1. CdZnTiSe4 in I-4, +3% biaxial strain in the (001) plane, other dimensions held: DFT (PBEsol) mean nearest-neighbour distance 2.456 Å, shortest bond length from Se to its first coordination sphere 2.410 Å, d_max from Se to its first coordination shell 2.652 Å
2. SnSSe, two-dimensional structure, biaxial in-plane strain ε = +1.2%: DFT (PBEsol) mean nearest-neighbour distance 2.638 Å, thickness between the outermost atoms 3.031 Å, shortest bond length from Sn to its first coordination sphere 2.609 Å, d_max from Sn to its first coordination shell 2.697 Å
3. pre-perovskite PTO in I4/m, +1.5% biaxial strain parallel to (001), zero out-of-plane strain: DFT (PBE) mean nearest-neighbour distance 1.934 Å, shortest bond length from O to its first coordination sphere 1.786 Å, d_max from O to its first coordination shell 1.967 Å
4. WNb2 in Fmmm, on the lattice of WMo2: DFT (PBEsol) mean nearest-neighbour distance 2.696 Å, mean distance d_avg of the 8 nearest atoms from the Nb site 2.726 Å
5. Cu2CN2 in I4/mmm, -2.25% biaxial strain parallel to (100), zero out-of-plane strain: DFT (PBEsol) mean nearest-neighbour distance 1.559 Å, shortest bond length from N to its first coordination sphere 1.237 Å, d_max from N to its first coordination shell 1.237 Å
6. AgYSTe in R3m, using the AgInSTe cell parameters: DFT (PBEsol) mean nearest-neighbour distance 2.746 Å, mean distance d_avg of the 6 nearest atoms from the Y site 2.850 Å
7. orthorhombic lithium thioindate, +0.75% [100]/[010] shear strain: DFT (PBE) mean nearest-neighbour distance 2.465 Å, shortest bond length from S to its first coordination sphere 2.453 Å, d_max from S to its first coordination shell 2.502 Å
8. Y2Al3N5 in Immm, on the lattice of Y2Sc3N5: DFT (PBEsol) mean nearest-neighbour distance 2.205 Å, mean distance d_avg of the 6 nearest atoms from the Al site 2.283 Å
9. NiAg3In8 in C2, +1% strain along the [001] axis, no transverse cell relaxation: DFT (PBEsol) mean nearest-neighbour distance 2.790 Å, shortest bond length from In to its first coordination sphere 2.742 Å, d_max from In to its first coordination shell 3.795 Å
10. ordered Zn0.5Hg0.5I2 in P-4m2, +2.4% biaxial strain parallel to (001), zero out-of-plane strain: PBE+D3(BJ) mean nearest-neighbour distance 2.755 Å, shortest bond length from Zn to its first coordination sphere 2.671 Å, d_max from Zn to its first coordination shell 2.671 Å
11. ordered Ga0.5Al0.5P in P3m1, -3% strain along the [11-20] axis, no transverse cell relaxation: DFT (PBEsol) mean nearest-neighbour distance 2.330 Å, shortest bond length from Ga to its first coordination sphere 2.329 Å, d_max from Ga to its first coordination shell 2.348 Å
12. Bi4PO4I in C2/m, +2% biaxial strain in the (010) plane, other dimensions held: DFT (PBEsol) mean nearest-neighbour distance 2.417 Å, shortest bond length from Bi to its first coordination sphere 2.205 Å, d_max from Bi to its first coordination shell 2.451 Å
13. ordered WS0.5Se0.5Te in P3m1, +3% biaxial strain parallel to (0001), zero out-of-plane strain: r2SCAN+D3(BJ) mean nearest-neighbour distance 2.584 Å, shortest bond length from Te to its first coordination sphere 2.719 Å, d_max from Te to its first coordination shell 2.728 Å
14. Ti2Cr2AlN3 in P63mc, -4.5% biaxial strain in the (0001) plane, other dimensions held: DFT (PBE) mean nearest-neighbour distance 2.076 Å, shortest bond length from Al to its first coordination sphere 2.643 Å, d_max from Al to its first coordination shell 2.851 Å
15. InScO3 in R-3, using the InGaO3 cell parameters: DFT (PBEsol) mean nearest-neighbour distance 2.013 Å, mean distance d_avg of the 6 nearest atoms from the Sc site 2.066 Å
16. SnHfSi2O8 in P3m1, using the SnGeSi2O8 cell parameters: DFT (PBEsol) mean nearest-neighbour distance 1.686 Å, mean distance d_avg of the 4 nearest atoms from the Hf site 1.841 Å